Calculated properties

bare (0001) surface of α-Al₂O₃, F atom (bonded to Al of the surface) of reacted HF (split into F (on Al) and H (on O)), adsorption density 0.73 nm⁻² by r²SCAN on r²SCAN+rVV10 geometries (remark: other products may be lower) => ground-state QTAIM charge of F -0.86 e, final-state Bader charge of F, including the core-hole charge 0.02 e, extra electrons in the adsorbate's Bader volumes with the core hole relative to the ground state (overestimate of charge transfer) 0.12
fluorinated monoclinic HfO₂(001) surface with 7.6 bridging F atoms per nm², surface F atom (bonded to 2 Hf, and to Hf of the adsorbate; 0.1 Å above the adsorbate-free surface's top heavy atom) beside intact adsorbed HfCl4, adsorption density 0.95 nm⁻² by r²SCAN on r²SCAN+rVV10 geometries (remark: one of several forms of this termination; the surface is metastable, as it has a lower form) => ground-state QTAIM charge of F -0.78 e, final-state Bader charge of F, including the core-hole charge -0.05 e
α-cristobalite SiO2(101) with 4.9 F per nm², surface F atom (bonded to Si, and to Zr of the adsorbate; level with the adsorbate-free surface's top heavy atom) beside intact adsorbed ZrCl4, coverage 0.61 per nm² by r²SCAN on r²SCAN+rVV10 geometries => ground-state QTAIM charge of F -0.85 e, final-state Bader charge of F, including the core-hole charge -0.04 e
H-terminated Si(100)-(2×1) (one H per dimer atom), F atom (bonded to Ta; F-Ta 1.84 Å) of intact adsorbed TaF5, adsorption density 0.85 nm⁻² by r²SCAN on r²SCAN+rVV10 geometries => ground-state QTAIM charge of F -0.60 e, final-state Bader charge of F, including the core-hole charge 0.07 e, extra electrons in the adsorbate's Bader volumes with the core hole relative to the ground state (overestimate of charge transfer) 0.18